Calculations on thermal ALD of MoSi2 on Mo/Si-terminated tetragonal MoSi2(110) from Mo(PF3)6, then SiH3CH3 (doses: 10 Pa for 2 s then 100 Pa for 10 s, with 5 s purges) with a mean-field microkinetic model on optB88-vdW//rev-vdW-DF2 (worse than guessing on published processes) (remark: this model missed its lab check; saturation is unsure, as dense layers rebuild the surface; no growth of MoSi2, with solid C favoured; that may be false, as this functional puts deposition too far uphill) yield a net growth per cycle (GPC) of Mo at 100 °C of 0.00 atoms/nm², a net growth per cycle (GPC) of Si at 100 °C of 0.00 atoms/nm², a net growth per cycle (GPC) of Mo at 200 °C of 0.00 atoms/nm², a net growth per cycle (GPC) of Si at 200 °C of 0.00 atoms/nm², a net growth per cycle (GPC) of Mo at 300 °C of 0.00 atoms/nm² and a net growth per cycle (GPC) of Si at 300 °C of 0.00 atoms/nm².